Calculations on the (100) face of orthorhombic SnPtSe (space group Pca21, #29) (film 6.3 angstroms in thickness) with HSE06 (remark: doubtful: it includes the strain energy of another functional's geometry) yield a surface energy of 0.84 J/m2.
With SevenNet-l3i5 (machine-learned potential), we obtain for the (100) face of tetragonal CrTa4 (space group I4/m, #87) (film 3.6 angstroms in thickness) a surface energy of 2.10 J/m2.
With HSE06, we obtain for the (101) face of tetragonal Co5Si (space group P4/mmm, #123) (film 7.4 angstroms in thickness) (remark: doubtful: it includes the strain energy of another functional's geometry) a surface energy of 1.89 J/m2.
Calculations on the (10-10) face of hexagonal AlPtHf (space group P-62m, #189) (film 6.1 angstroms in thickness) with HSE06 (remark: doubtful: it includes the strain energy of another functional's geometry) yield a surface energy of 2.30 J/m2.
Calculations on the (001) surface of TlPO3 (space group P21/c) (12.1 Å film) with SevenNet-0 (machine-learned potential) yield a surface energy of 0.12 J/m2.
With HSE06, we obtain for the (11-20) face of hexagonal InAg2Au3 (space group P-6m2, #187) (film 7.4 angstroms in thickness) (remark: doubtful: it includes the strain energy of another functional's geometry) a surface energy of 0.71 J/m2.
Calculations on the (101) surface of Ti5AuIn4 (space group P4/mmm) (11.7 Å film) with PBEsol yield a surface energy of 1.74 J/m2.
Calculations on the (100) surface of TiRh2Si (space group I4/mmm) (5.9 Å film) with r2SCAN+SOC (remark: doubtful: it includes the strain energy of another functional's geometry) yield a surface energy of 2.31 J/m2.
Calculations on the (100) surface of YNiGe2 (space group Cmcm) (10.1 Å film) with SOGGA (remark: doubtful: it includes the strain energy of another functional's geometry) yield a surface energy of 1.52 J/m2.
With r2SCAN, we obtain for the (100) face of tetragonal ordered Cd0.8Zn0.2Te (space group I-4, #82) (film 10.1 angstroms in thickness) a surface energy of 0.52 J/m2.
With HSE06, we obtain for the (11-20) surface of InAl3P2Sb2 (space group P3m1) (10.4 Å film) a surface energy of 0.53 J/m2.
With PBEsol, we obtain for the (110) face of tetragonal CoFe6 (space group I4/mmm, #139) (film 7.9 angstroms in thickness) a surface energy of 2.87 J/m2.
With r2SCAN, we obtain for the (110) surface of RhCu (space group I41/amd) (11.7 Å film) a surface energy of 2.16 J/m2.
With PET-OMat-S (machine-learned potential), we obtain for the (0001) face of rhombohedral La2Se3 (space group R-3c, #167) (film 6.5 angstroms in thickness) a surface energy of 0.57 J/m2.
Calculations on the (100) surface of La2YNi2B2N3 (space group I4/mmm) (5.5 Å film) with r2SCAN+rVV10 yield a surface energy of 1.98 J/m2.
With rev-vdW-DF2, we obtain for the (11-20) face of rhombohedral GaPdSrBa (space group R3m, #160) (film 4.4 angstroms in thickness) (remark: doubtful: it includes the strain energy of another functional's geometry) a surface energy of 0.57 J/m2.
With LDA, we obtain for the (110) face of monoclinic Zr3Sr2O8 (space group C2/m, #12) (film 11.2 angstroms in thickness) (remark: doubtful: it includes the strain energy of another functional's geometry) a surface energy of 1.23 J/m2.
With MACE-MPA-0 (machine-learned potential), we obtain for the (010) face of monoclinic NbTaSnO6 (space group Cm, #8) (film 3.8 angstroms in thickness) a surface energy of 0.48 J/m2.
With PBEsol, we obtain for the (110) face of tetragonal ZnAg4Sc5 (space group P4/mmm, #123) (film 7.2 angstroms in thickness) a surface energy of 1.35 J/m2.
Calculations on the (001) surface of RuAsTe (space group P21/c) (5.9 Å film) with PET-MAD-S 1.6 (machine-learned potential) yield a surface energy of 0.97 J/m2.
With HISS, we obtain for the (010) face of high-pressure orthorhombic FeP4 (film 10.1 angstroms in thickness) (remark: doubtful: it includes the strain energy of another functional's geometry) a surface energy of 1.84 J/m2.
Calculations on the (100) face of orthorhombic TiWNb2O8 (space group Cmmm, #65) (film 6.8 angstroms in thickness) with r2SCAN yield a surface energy of 0.87 J/m2.
Calculations on the (101) surface of NiGe4 (space group P4/nbm) (3.8 Å film) with SevenNet-0 (machine-learned potential) yield a surface energy of 0.44 J/m2.
Calculations on the (001) face of monoclinic TiWO4 (space group P21, #4) (film 15.2 angstroms in thickness) with HISS+SOC (remark: doubtful: it includes the strain energy of another functional's geometry) yield a surface energy of 1.33 J/m2.
With PBEsol, we obtain for the (111) surface of Ca6Sn2O (space group Fm-3m) (22.5 Å film) a surface energy of 0.90 J/m2.
Calculations on the (010) face of orthorhombic CdRb2FCl3 (space group Immm, #71) (film 12.9 angstroms in thickness) with r2SCAN yield a surface energy of 0.24 J/m2.
With HSE06, we obtain for the (100) face of orthorhombic Ni4Nb (space group Imma, #74) (film 7.6 angstroms in thickness) (remark: doubtful: it includes the strain energy of another functional's geometry) a surface energy of 2.40 J/m2.
With EAM (force field), we obtain for the (110) face of tetragonal TiZr2Mg2 (space group I4/mmm, #139) (film 8.5 angstroms in thickness) a surface energy of 1.20 J/m2.
Calculations on the (100) face of monoclinic Rb5H3Cl2 (space group C2/m, #12) (film 6.2 angstroms in thickness) with r2SCAN yield a surface energy of 0.32 J/m2.
With HSE06, we obtain for the (100) face of tetragonal RuMnScSi2 (space group I-4m2, #119) (film 5.8 angstroms in thickness) (remark: doubtful: it includes the strain energy of another functional's geometry) a surface energy of 2.06 J/m2.
With HSE06, we obtain for the (11-20) face of trigonal Zn3MgSSe3 (space group P3m1, #156) (film 6.0 angstroms in thickness) a surface energy of 0.37 J/m2.
Calculations on the (110) face of tetragonal Ru3Ta2 (space group I4/mmm, #139) (film 8.9 angstroms in thickness) with r2SCAN yield a surface energy of 2.55 J/m2.